{"compound": "CdMg2S4Zn", "space_group": "I-42m", "system": "+2.4% biaxial strain in the (001) plane", "method": "PET-MAD-S 1.6 (machine-learned potential)", "strain energy per atom [meV atom⁻¹]": 4.426, "mean biaxial stress (tension positive) [GPa]": 1.287}
{"compound": "AlCuLa2", "space_group": "P4/mmm", "system": "-1.5% uniaxial strain along [001]", "method": "vdW-DF-cx", "volume [Å^3/atom]": 24.7}
{"compound": "MoSe4W", "system": "nanosheet", "method": "HSE", "calculated smallest valence-to-conduction band gap at the same k-point [eV]": 2.087}
{"compound": "As2Mn2Sr", "space_group": "P-3m1", "system": "spins ferromagnetic", "method": "WC", "total magnetic moment per atom [μB/atom]": 0.93}